First-principles data

| formula | case | method | remark | result |
|---|---|---|---|---|
| a-SiO₂ (F coverage: 4.1 nm⁻²) | reaction F* + Hf(MeCp)2Me(OMe) → Me* + Hf(MeCp)2F(OMe) (Hf(MeCp)2Me(OMe) = methoxo(methyl)bis(methylcyclopentadienyl)hafnium), 1.45 nm² supercell, gas pressure 10 Pa | transition-state theory on ωB97M-V//r²SCAN+rVV10 | r2SCAN+rVV10 missed its lab check on sticking probabilities; a lower path may exist; one patch of a glass that a learned potential made; the adsorbed molecule has a nearly broken bond; the slab has a lower form; with estimated vibrations | log10 of the site-normalized net reaction rate in s⁻¹ at 150 °C, with competing channels neglected -9.4; log10 of the site-normalized net reaction rate in s⁻¹ at 250 °C, with competing channels neglected -8.5; log10 of the site-normalized net reaction rate in s⁻¹ at 350 °C, with competing channels neglected -7.8; log10 of the site-normalized net reaction rate in s⁻¹ at 450 °C, with competing channels neglected -7.3 |
| (0001)-oriented Ru with a (2×2) superstructure of hcp-bound O (one O per four surface Ru atoms) | reaction Ru(tmm)(CO)3 → Ru(tmm)(CO)2* + CO* (Ru(tmm)(CO)3 = tricarbonyl(trimethylenemethane)ruthenium) at a full inhibitor layer of (dimethylamino)trimethylsilane (bound by SiMe3(NMe2) → SiC3H9* + C2H6N*; 1.1 per nm²), 1.76 nm² supercell, gas pressure 10 Pa | transition-state theory on r²SCAN+rVV10 | not checked against measurements; a higher saddle may lie on the way; from a constrained structure, not a true saddle; the inhibitors move aside, over an unknown barrier; the product can fall back, so it assumes a further step that takes 1 s; with estimated vibrations | log10 of the site-normalized net reaction rate in s⁻¹ at 150 °C, with competing channels neglected 0.7; log10 of the site-normalized net reaction rate in s⁻¹ at 250 °C, with competing channels neglected 0.7; log10 of the site-normalized net reaction rate in s⁻¹ at 350 °C, with competing channels neglected 0.7 |
| a-HfO₂ (F coverage: 6.7 nm⁻²) | reaction HfCl4 → HfCl3* + Cl* at a full inhibitor layer of aniline (bound by aniline → aniline*; 3.3 per nm²), less one molecule per cell,, 1.19 nm² supercell, gas pressure 10 Pa | transition-state theory on ωB97M-V//r²SCAN+rVV10 | not checked against measurements; a lower path may exist; from a constrained structure, not a true saddle; in the adsorbed product the ligand only bridges to the surface; one patch of a glass that a learned potential made; the product can fall back, so it assumes a further step that takes 1 s; the rate leaves out the wait in a deeper state, so may be far too fast; the slab has a lower form; the top may be a constrained point on the way into the layer; the top of the way in, as none of the reaction's own was located; with estimated vibrations | log10 of the site-normalized net reaction rate in s⁻¹ at 150 °C, with competing channels neglected 4.1; log10 of the site-normalized net reaction rate in s⁻¹ at 250 °C, with competing channels neglected 4.0; log10 of the site-normalized net reaction rate in s⁻¹ at 350 °C, with competing channels neglected 2.2 |
| bare W(110) | reaction HfCp2Cl2 → C10H9Cl2Hf* + H* (by C-H scission; HfCp2Cl2 = dichlorobis(cyclopentadienyl)hafnium) at a full inhibitor layer of aniline (bound by aniline → C6H6N* + ½ H2; 2.7 per nm²), less one molecule per cell,, 1.48 nm² cell, gas at 10 Pa | transition-state theory on rev-vdW-DF2//r²SCAN+rVV10 | not checked against measurements; assumes that the H is carried off; with estimated vibrations | log10 of the site-normalized net reaction rate in s⁻¹ at 150 °C, with competing channels neglected 4.1; log10 of the site-normalized net reaction rate in s⁻¹ at 250 °C, with competing channels neglected 4.0; log10 of the site-normalized net reaction rate in s⁻¹ at 350 °C, with competing channels neglected 3.6 |